DFT results

Q: What does ωB97M-V/SMD//B3LYP-D4 give for the third transition state in the aqueous cleavage of the Si-O bond of Si(OH)3-OSi(CH3)3 (a cluster model of a silylated oxide or low-k film) by water (3 further explicit waters, in pure water, associative path; at this point: Si-O breaks)?
A: The Wiberg bond index (WBI) for the Si-O bond to the departing group is 0.22, the net atomic charge of the silicon centre from intrinsic atomic orbitals is 1.90 e and the q_IAO(leaving O) is -0.85 e.

Q: What does DFT-r2SCAN give for interstitial Pd in α-quartz GeO2 (P3121) (remark: the spin is unsure; a lower state may be missing)?
A: The μ_Pd in the PAW sphere at defect charge state q = +1 is 0.82 Bohr magnetons and the μ_Pd in the PAW sphere at defect charge state q = -1 is 0.59 Bohr magnetons.

Task: estimate the DFT-r2SCAN result for the fcc Rh(111)/N-terminated NaCl-type TiN(111) (3 atomic layers)/fcc Rh(111) stack (stacking sequence from the bottom, 9:7:9 surface-cell match, coherency strain at most 1.2%, relative azimuthal rotation of close-packed rows between neighbours 19° then 19°, untwinned leads of identical orientation) (remark: this method missed its lab check; an idealized interface; it has moments that may be an artifact).
Answer: work of adhesion per unit area between the lower rhodium crystal and TiN 2.73 J/m2

Q: What does ωB97M-V/SMD//B3LYP-D4 give for the aqueous cleavage of the Si-Si bond of Si(OH)3-Si(OH)3 (a cluster model of silicon) by F⁻ (3 further explicit waters, etchant at 1 mol/L, associative path) (remark: this method missed its lab check)?
A: The electronic energy ΔE of the product complex referenced to the free reactants is -202.5 kJ mol⁻¹.

Q: What does harmonic transition-state theory on optB88-vdW//rev-vdW-DF2 give for the reaction RhCl(CO)2* → RhCl(CO)* + CO* on Si-terminated MnP-type RhSi(011) (axes b < a < c) precovered with 12.6 H per nm² (in-plane cell area 1.58 nm²) (remark: the same calculation in rev-vdW-DF2 missed its lab check on clean surfaces' barriers; the layer rearranges into a higher form than its reference, and a lower one may exist; it may split as it lands; the barrier may be too high, as the path starts above the reactants' lowest state; the saddle has no imaginary mode on a rigid slab; may be too fast, as any rise to the separated fragments isn't counted)?
A: The log10 of the forward rate coefficient in s⁻¹ at 200 °C is -2.0, the log10 of the forward rate coefficient in s⁻¹ at 300 °C is 0.5 and the log10 of the forward rate coefficient in s⁻¹ at 400 °C is 2.3.

Task: estimate the harmonic transition-state theory on RPBE//rev-vdW-DF2 result for *CH₃CH(CH₃)NCHCH → *CH₃C(CH₃)NCHCH + *H on NiAl(100) (Al-terminated).
Answer: log10 of the forward rate coefficient in s⁻¹ at 200 °C 2.4, log10 of the forward rate coefficient in s⁻¹ at 300 °C 4.1, log10 of the forward rate coefficient in s⁻¹ at 400 °C 5.3 and base-10 logarithm of the per-site reverse rate constant in s⁻¹ at 300 °C and unit coverages 5.5

Task: estimate the r2SCAN-D4//ωB97X-D3(BJ) result for the product complex of the gas-phase abstraction Ru(cod)(CO)3 + NH2 → Ru(cyclo[CH2CH2CHCHCH2CHCHCH])(CO)3 + NH3 (doublet; cod: 1,5-cyclooctadiene) (remark: not checked against measurements).
Answer: 298 K enthalpy referenced to the isolated reactants -106.8 kJ mol⁻¹

Q: What does DFT-HSE06 give for a gallium interstitial (Gaᵢ) in GaP (μ_tot(q = +1) = 0 μB, μ_tot(q = 0) = 1 μB) (remark: one charge is never the lowest (negative U); one vibration describes it poorly; from an extrapolated curve; such values missed their lab check)?
A: The mean number of phonons emitted (Huang–Rhys factor) on relaxing in charge state 0 from the charge +1 geometry is 56.

Task: estimate the RPBE result for an ordered alloy with Mg on 1 of 16 Mo sites in Mo (Im-3m) (neutral Mo15Mg cell of symmetry Pm-3m, in tension along [100], other stresses relaxed) (remark: not checked against measurements; earlier instabilities weren't tested).
Answer: tensile σ_ideal (first true-stress peak) 23.1 GPa, engineering strain corresponding to the ideal tensile strength 12.5 % and Δσ_ideal/σ_ideal(pure host) -15.6 %

Q: What does PBE0-D3(BJ)/SMD//B3LYP-D4 give for the aqueous cleavage of the Y-O bond of Y(OH)2(H2O)-OSi(OH)3 (a cluster model of a silicate of Y) by F⁻ (3 further explicit waters, etchant at 1 mol/L, a path on which the metal first binds the new group) (remark: this method missed its lab check; the change with temperature is unreliable; the metal has fewer neighbors than in many solids, so may react far more easily than its film; the metal may hold too few waters; ωB97M-V's barriers on metals are below measured ones; forms with a further bridge, which can be much lower, were left out)?
A: The log10 of the per-bond transition state theory rate in s⁻¹ at 80 °C in 1 M etchant is 7.8.

Q: What does PBEsol on r2SCAN geometries give for Hf on W's site in WN (Pm-3m) (remark: not checked against measurements)?
A: The solution energy of Hf relative to bulk Hf and bulk W is -0.90 eV.

Task: estimate the harmonic transition-state theory on rev-vdW-DF2 result for the loss of one Br atom from adsorbed CH₃Br to the Hf/N-terminated HfN(100) surface, leaving CH₃* and Br* (remark: this method missed its lab check on barriers; no saddle, as the path falls straight to the products; a reactant or product has no intact minimum).
Answer: base-10 logarithm of the per-site reverse rate constant in s⁻¹ at 300 °C and unit coverages -10.3